First-principles data

Formula & Symmetry & Method & Mixing energy relative to FeTe and NiTe in the P63/mmc structure [meV per atom] & Poisson's ratio (Voigt–Reuss–Hill average) & Polycrystalline longitudinal sound velocity [km s⁻¹] & v_t (polycrystal) [km s⁻¹] & Debye characteristic temperature from elastic data [K] \\
\hline
FeNi₂Te₃ & R3̄c, #167 & DFT (PBEsol) & 0.456 & 0.298 & 4.516 & 2.422 & 311.5 \\